{"compound": "rhombohedral BaO3Ti", "space_group": "R3m", "system": "W atom occupying a Ti lattice site, with the pure elements as reservoirs", "method": "r²SCAN with HSE06 band edges", "remark": "not checked against measurements", "midgap formation energy [eV]": 1.21, "most stable charge state with the Fermi level at midgap [e]": 2}
{"compound": "organosilicate glass (SiCOH) with one methyl group to each Si (modelled as Si22C22O33H66)", "system": "reaction Si-O + CH3OH → Si-OCH3 + H-O of one molecule with one Si-O bond, at the bond with the lowest transition state found", "method": "r²SCAN+rVV10", "remark": "barely checked against measurements; the glass is a bond-switching model; probably about 0.2 eV too low, to judge by coupled cluster on molecules", "Ea (from the molecule's lowest state next to the bond) [eV]": 1.52}
{"compound": "clean Au(111)", "system": "ordered monolayer of the thiol C11H24OS (R-SH → RS* + ½ H2, R = 11-hydroxyundecyl), 3.92 molecules per nm², 2 per cell", "method": "optB88-vdW on rev-vdW-DF2 geometries", "remark": "not checked against measurements; noisy by about 0.05 eV; without the herringbone reconstruction", "substrate work function before coating [eV]": 5.51}
{"compound": "reactant-side complex (gas-phase ligand exchange, Hf(CH3)3I + Al(CH3)3 → Hf(CH3)4 + Al(CH3)2I)", "system": "singlet", "method": "ωB97X-D3(BJ)", "scissile Hf–I bond distance [Å]": 2.71, "Hf-I MBO (bond broken on reaction)": 1.14, "scissile Al–C bond distance [Å]": 2.04, "Al-C MBO (bond broken on reaction)": 0.73, "Hf–C distance (bond formed in the reaction) [Å]": 2.58, "Mayer bond order for the hafnium–carbon bond established in the course of the reaction": 0.41}